First-principles data

gallium aluminum antimonide Ga₂AlSb₃ [C2/m], +2% biaxial strain in the (001) plane by r2SCAN meta-GGA → longest distance from Sb to its first shell of neighbours 3.202 Å, strain normal to the (001) plane -1.239 %
Bi5SbSe4Te5 [Cm], +1.2% biaxial strain in the (001) plane by PBE+D3(BJ) → longest distance from Sb to its first shell of neighbours 3.180 Å, strain normal to the (001) plane -1.353 %